Calculated properties

[DFT-HSE06] BaAg2GeS4 [#121]: static dielectric constant κ = 10.7
[r²SCAN, for the best-conducting or the mean polarisation] niobium silicide Nb3Si2 [#127] (remark: above a zero of ε1 at 1.26 eV that is too damped to count): ħω_p of the lowest plasmon (most conductive polarisation or polarisation average) = 20.17 eV
[DFT-PBEsol] scandium oxide Sc5O7 [#12], (20-3) face: surface energy = 1.22 J m⁻²
[DFT-r2SCAN] titanium tin oxide Ti2SnO6 [#162], (10-11) face: surface energy = 0.95 J m⁻²
[r²SCAN+rVV10] SnGe7Te8 [#160]: atomic volume = 27.9 Å3/atom
[DFT-r2SCAN] shirokshinite (KNaMg2Si4O10F2), (001) face: ionization potential = 6.11 eV
[r²SCAN+rVV10] (01-18)-oriented CuPt-ordered InGaP2 surface: surface energy = 0.89 J m⁻²
[DFT-r2SCAN] potassium manganese telluride KMnTe2 [#119]: ΔE_f = -0.74 eV per atom
[at 0 K, r²SCAN+rVV10] calcium bismuth oxide Ca2Bi10O17 [#1]: largest clamped electro-optic coefficient = 3.19 pm/V, highest clamped EO figure of merit n³r = 40.7 pm/V, clamped n³r/ε in the optimal direction (ε parallel to the applied field) = 1.27 pm/V
[DD-r²SCANH] pseudobrookite magnesium dititanate: calculated band gap E_g = 5.20 eV; vs experiment: band gap = 3.6 eV (298 K)
[DFT-r2SCAN] Fe5Pd intermetallic [#65]: density ρ = 8.52 g cm⁻³, ΔE vs. competing phases = 29 meV atom⁻¹, cohesive energy of the solid = 4.59 eV per atom, density of states at the Fermi level = 0.58 per eV per atom
[HSE06, with r²SCAN's spin-orbit correction] thallium silver selenide TlAgSe [#62]: calculated bandgap of the photodiode absorber = 0.80 eV